Na2RuO3 (C2/c) by r²SCAN => electrons per atom (filled shells, Ru 4d) 6.0, band centre from the valence band top (filled shells, Ru 4d) -3.56 eV, electrons per atom (filled shells, O 2p) 5.0, band centre from the valence band top (filled shells, O 2p) -4.10 eV
MoNi3Zn2 (P4/mmm) by r²SCAN => electrons per atom (filled shells, Mo 4d) 5.3, band centre from the Fermi level (filled shells, Mo 4d) -3.00 eV, electrons per atom (filled shells, Ni 3d) 9.0, band centre from the Fermi level (filled shells, Ni 3d) -2.02 eV, electrons per atom (filled shells, Zn 3d) 10, band centre from the Fermi level (filled shells, Zn 3d) -7.53 eV
vanadium monoantimonide (VSb) (Pnma) by r²SCAN => electrons per atom (filled shells, V 3d) 3.9, band centre from the valence band top (filled shells, V 3d) -1.36 eV, electrons per atom (filled shells, Sb 5s) 1.6, band centre from the valence band top (filled shells, Sb 5s) -9.50 eV, electrons per atom (filled shells, Sb 5p) 3.7, band centre from the valence band top (filled shells, Sb 5p) -2.89 eV
Rb2KTlF4 (P2/m) by r²SCAN => electrons per atom (filled shells, Tl 6p) 0.5, band centre from the valence band top (filled shells, Tl 6p) -2.44 eV, electrons per atom (filled shells, F 2p) 5.8, band centre from the valence band top (filled shells, F 2p) -1.98 eV
CaCoPt2Si2 (Cmmm) by r²SCAN => electrons per atom (filled shells, Co 3d) 8.1, band centre from the Fermi level (filled shells, Co 3d) -1.95 eV, electrons per atom (filled shells, Pt 5d) 9.0, band centre from the Fermi level (filled shells, Pt 5d) -4.39 eV, electrons per atom (filled shells, Si 3p) 3.0, band centre from the Fermi level (filled shells, Si 3p) -4.73 eV
CrFe2Pd6 (Fmmm) by r²SCAN => electrons per atom (filled shells, Cr 3d) 4.9, band centre from the Fermi level (filled shells, Cr 3d) -2.26 eV, electrons per atom (filled shells, Fe 3d) 6.4, band centre from the Fermi level (filled shells, Fe 3d) -4.09 eV, electrons per atom (filled shells, Pd 4d) 9.3, band centre from the Fermi level (filled shells, Pd 4d) -3.12 eV
Sr3Th2ZrAs6 (C2/m) by r2SCAN+rVV10 => electrons per atom (filled shells, Th 6d) 2.5, electrons per atom (filled shells, Th 5f) 0.6, band centre from the valence band top (filled shells, Th 5f) -1.16 eV, electrons per atom (filled shells, Zr 4d) 2.6, electrons per atom (filled shells, As 4s) 1.6, band centre from the valence band top (filled shells, As 4s) -9.80 eV
Pr3OsO7 (Cmcm) by r²SCAN => electrons per atom (filled shells, Pr 5d) 1.2, band centre from the valence band top (filled shells, Pr 5d) -3.28 eV, electrons per atom (filled shells, Os 5d) 5.3, band centre from the valence band top (filled shells, Os 5d) -4.21 eV, electrons per atom (filled shells, O 2p) 4.9, band centre from the valence band top (filled shells, O 2p) -3.01 eV